Calculated properties

CaAg2SnSe4 in I-42m / DFT (PBEsol) / volume: 28.4 Å^3/atom
rhombohedral Zn2SnHfO6 in R3 / r2SCAN meta-GGA / volume: 11.4 Å^3/atom
triclinic BeCu2SiTeSe3 in P1, P1 order with 50% unlike pairs / r2SCAN meta-GGA (remark: doubtful: it includes the strain energy of another functional's geometry) / E_rel (reference: P1 ordering, 67% unlike pairs): 113.5 meV atom⁻¹
InTa3Bi5 in P6/mmm, -2% biaxial strain in the (10-10) plane / r2SCAN meta-GGA / volume: 28.5 Å^3/atom